1. Cd$_6$Se$_5$Te (R3, #146): MACE-MPA-0 (machine-learned potential) shear modulus (VRH average) 13.27 GPa, VRH Young's modulus 35.66 GPa, C$_{11}$ 56.82 GPa, C$_{12}$ 31.95 GPa, C$_{13}$ 24.70 GPa, C$_{33}$ 66.23 GPa
2. InAlP$_2$ (F$\bar{4}$3m, #216): DFT-PBE theoretical direct gap E$_g$,dir 1.286 eV; vs measured: Al0.5In0.5P (alloy, F-43m): smallest direct gap 2.61 eV (film, 6e+17 carriers per cm³, p-type cladding layer in laser structure, photoreflectance)
3. gamma-Sn$_3$N$_4$, at 6 GPa: DFT-r2SCAN effective mass of electrons 0.14 m₀
4. chromatite (CaCrO$_4$), +1.5% biaxial strain in the (001) plane, other dimensions held: revPBE effective mass of electrons 1.58 m₀
5. LuGaAl2O6 (R3): TPSS m$_h$* (harmonic average over directions) 1.628 m₀
6. CdSn$_2$GeO$_4$ (Cm, #8): DFT (LDA) (remark: doubtful: it includes the strain energy of another functional's geometry) ΔE$_f$ -1.35 eV/atom
7. Cu$_2$SnGeO$_6$ (R3, #146): DFT-r2SCAN total density of states (TDOS) at E$_F$ 0.640 states/eV per atom, DOS spin polarization near E$_F$ -100 %, max. atomic spin moment m$_s$ 0.714 μB
8. LaOCl (P4/nmm): DFT-PBE theoretical direct gap E$_g$,dir 4.027 eV
9. Sr2RuSnO6 (P4/mcc): DFT-PBE net magnetization 0.20 μB/atom
10. anatase-type ZrO$_2$, -2.25% uniaxial strain along [001], other dimensions held: GLLB-SC theoretical band gap 7.07 eV; vs measured: unstrained ZrO2 (phase not stated): band gap 5.8 eV (indirect)
11. Hg$_3$Se$_2$Te (P6$_3$mc, #186): Stillinger-Weber (force field) shear modulus (VRH average) 16.51 GPa, VRH Young's modulus 44.39 GPa, C$_{11}$ 69.65 GPa, C$_{12}$ 37.33 GPa, C$_{13}$ 34.38 GPa, C$_{33}$ 75.50 GPa
12. cubic perovskite CaTiO$_3$: mBJ (remark: doubtful) m$_h$* (harmonic average over directions) 1.348 m₀
13. TaNb$_3$P$_4$ (C2, #5), -3% biaxial strain in the (001) plane: DFT-PBEsol lowest Γ-point phonon frequency excluding acoustic modes (imaginary reported as negative) 144.4 cm-1
14. LaFeSi (P4/nmm, #129), -3% uniaxial strain along [001]: SevenNet-0 (machine-learned potential) lowest Γ-point phonon frequency excluding acoustic modes (imaginary reported as negative) 71.76 cm-1
15. GaAlN2 (P4/mmm): PET-OMAD-S (machine-learned potential) energy relative to the Pm ordering 7.732 meV per atom
16. Bi$_2$SbSe$_3$ (P$\bar{3}$m1, #164): DFT-PBEsol ΔE$_f$ -0.16 eV/atom